DFT results

Formula & Space group & Case & Method & Result \\
\hline
LiAgPb$_2$Cl$_6$ (lithium silver lead chloride) & R3 & substitutional bromine on the chlorine site (site 2 of 2), 1 in every 18 substituted & SCAN0 & computed largest E$_g$ near the Fermi energy 5.437 eV; computed HOMO-LUMO energy gap ΔE$_{HL}$ 5.437 eV \\
ZnIn$_2$VO$_6$ (zinc indium vanadium oxide) & P1 & substitutional fluorine on the oxygen site (site 3 of 6), 1 in every 18 substituted & HSE & computed largest E$_g$ near the Fermi energy 2.223 eV; computed HOMO-LUMO energy gap ΔE$_{HL}$ 2.223 eV; total spin magnetic moment of the cell 4 Bohr magnetons; largest local spin magnetic moment μ$_{spin}$ 1.631 Bohr magnetons \\
double perovskite Ba$_2$YSbO$_6$ & - & - & HISS & computed largest E$_g$ near the Fermi energy 7.094 eV; computed HOMO-LUMO energy gap ΔE$_{HL}$ 7.094 eV \\
LiMgFeO$_3$ (lithium magnesium iron oxide) & C2 & neutral iron-site vacancy, supercell of 36 atoms & mBEEF & computed largest E$_g$ near the Fermi energy 0.773 eV; computed HOMO-LUMO energy gap ΔE$_{HL}$ 0.773 eV \\